First-principles data

DFT-PBEsol run on TeSe in P4/mmm, (110) surface, 8.6 Å film finished: specific surface energy = 0.23 J m-2
rev-vdW-DF2 run on tetragonal BaCu₂S₂, (1 0 0)-oriented surface, 7.7 Å thick film (remark: doubtful: it includes the strain energy of another functional's geometry) finished: specific surface energy = 0.83 J m-2
SevenNet-0 (machine-learned potential) run on CdHgZn3S5 in R3m, (11-20) surface, 3.9 Å film finished: specific surface energy = 0.23 J m-2
DFT (LDA) run on B2 CoFe in Pm-3m, (110) surface, 9.9 Å film (remark: doubtful: it includes the strain energy of another functional's geometry) finished: specific surface energy = 3.05 J m-2
revPBE run on Pb2SSe in R-3m, (11-20) surface, 4.2 Å film (remark: doubtful: it includes the strain energy of another functional's geometry) finished: specific surface energy = 0.10 J m-2
DFT-PBE run on MgZnO2 in R-3m, (10-10) surface, 4.4 Å film finished: specific surface energy = 1.71 J m-2
PET-MAD-S 1.6 (machine-learned potential) run on tetragonal HfTiN₂ in P4/mmm, (1 1 0)-oriented surface, 6.6 Å thick film finished: specific surface energy = 1.38 J m-2
rVV10 run on orthorhombic YScInN₃ in Imm2, (0 1 0)-oriented surface, 9.5 Å thick film (remark: doubtful: it includes the strain energy of another functional's geometry) finished: specific surface energy = 1.15 J m-2
SCAN run on wurtzite indium phosphide, (10-10)-oriented surface, 14.6 Å thick film (remark: doubtful: it includes the strain energy of another functional's geometry) finished: specific surface energy = 0.64 J m-2; vs measured: InP (F-43m): surface energy = 0.86 J/m² ((110) face, fracture surface energy)
BLYP+D3 run on orthorhombic zinc monoarsenide, (1 0 0)-oriented surface, 8.6 Å thick film finished: specific surface energy = 0.83 J m-2
DFT (LDA) run on cubic MnFe₂Si in Fm-3m, (1 1 0)-oriented surface, 5.8 Å thick film finished: specific surface energy = 2.90 J m-2
DFT-r2SCAN run on trigonal VMoN₂ in P-3m1, (10-10)-oriented surface, 4.9 Å thick film (remark: doubtful: it includes the strain energy of another functional's geometry) finished: specific surface energy = 2.19 J m-2